Calculations on orthorhombic CoVO3 [Pnma] with r²SCAN yield a largest atomic moment of 2.39 μB, a magnetisation of 0.00 T and a lead of parallel spins over the best other order of -42 meV per magnetic atom.